Computed values

With r2SCAN+rVV10, we obtain for orthorhombic PtGe(001) on a hexagonal Si3N4(10-10) substrate a shortest interatomic distance across the interface of 1.90 Å and an interface dipole Δ of -1.01 eV. With r2SCAN+rVV10, we obtain for cubic Au(111) on a rhombohedral InF3(0001) substrate a shortest interatomic distance across the interface of 2.36 Å and an interface dipole Δ of -1.37 eV. With r2SCAN+rVV10, we obtain for hexagonal Tc(10-11) on a hexagonal AlN(11-20) substrate a shortest interatomic distance across the interface of 2.03 Å and an interface dipole Δ of 0.744 eV. With r2SCAN+rVV10, we obtain for cubic Mo(110) on a monoclinic Ga2O3(100) substrate a shortest interatomic distance across the interface of 2.29 Å and an interface dipole Δ of 0.716 eV. With r2SCAN+rVV10, we obtain for Fm-3m Ag(111) on F-43m GaP(110), fit 3 a shortest interatomic distance across the interface of 2.44 Å and an interface dipole Δ of -0.380 eV. With r2SCAN+rVV10, we obtain for P63/mmc Mg(10-11) on R32 Ga7Te10(01-12) a shortest interatomic distance across the interface of 2.69 Å and an interface dipole Δ of -0.950 eV. With r2SCAN+rVV10, we obtain for cubic Co2FeAl(111) on a trigonal MgI2(0001) substrate a shortest interatomic distance across the interface of 2.75 Å and an interface dipole Δ of 0.854 eV. Calculations on orthorhombic Co2Si(100) on a rhombohedral B(01-12) substrate with r2SCAN+rVV10 yield a shortest interatomic distance across the interface of 1.93 Å and an interface dipole Δ of -0.693 eV.